Within rev-vdW-DF2, the reaction Al(CH3)2Cl* → Al(CH3)2* + Cl* on Al-terminated RuAl(100) precovered with 2.5 Me-amd per nm² (1.61 nm² cell, Me-amd: N,N'-dimethylacetamidinate) (remark: this method missed its lab check on clean surfaces' barriers; the saddle has no imaginary mode on a rigid slab; the layer rearranges into a higher form than its reference, and a lower one may exist; any barrier to entering the layer is left out) is found to have an energy of the transition state relative to the gas-phase reactant of -1.05 eV. The reaction SiH4(g) → SiH3* + H* (dissociative adsorption) at the two atoms of one dimer (bare Si and bare Si) on 3C-SiC(001)-2×1 with the rest of the surface covered by H (1.52 nm² cell) was studied in transition-state theory on rev-vdW-DF2//r2SCAN+rVV10 (remark: r2SCAN+rVV10 missed its lab check on barriers), where its log10 of the rate of crossing the barrier in s⁻¹ (from the gas at 1 Torr, per free site, 1100 °C) equals 3.7, its log10 of the rate of crossing the barrier in s⁻¹ (from the gas at 1 Torr, per free site, 1350 °C) equals 3.7, its log10 of the rate of crossing the barrier in s⁻¹ (from the gas at 1 Torr, per free site, 1600 °C) equals 3.7 and its log10 of the rate constant of crossing the barrier in s⁻¹ (from the adsorbed state, 1100 °C) equals 11.9. Within binary-encounter-Bethe (BEB) theory on G0W0 levels//ωB97X-D3(BJ), gaseous MoMe5 (name: pentamethylmolybdenum) (remark: not checked against measurements) is found to have a total electron-impact ionization cross section at 8 eV of 0.0690 Å², a total electron-impact ionization cross section at 10 eV of 0.446 Å², a total electron-impact ionization cross section at 12 eV of 1.75 Å², a total electron-impact ionization cross section at 15 eV of 4.67 Å², a total electron-impact ionization cross section at 20 eV of 10.4 Å² and a total electron-impact ionization cross section at 30 eV of 17.8 Å². CHNH2* → CHNH* + H* on Al/Cu-terminated η2-CuAl(001) (axes b < c < a) was studied in optB88-vdW//rev-vdW-DF2 (remark: not checked against measurements), where its reaction energy (each species adsorbed separately) equals -0.24 eV.